r2SCAN meta-GGA run on Ti impurity in the Σ27 (115)/[1-10] symmetrical tilt grain boundary of fcc Cu, substituting on the most compressed Cu site, one solute atom per 1.00 nm² (remark: this method missed its lab check) finished: energy of the segregated solute minus that of the solute on a substitutional site in bulk Cu = 0.29 eV